DFT results

formula	space group	theory	bulk modulus [GPa]
Cs4AgAu3O4	Fmm2	GGA-PBEsol	26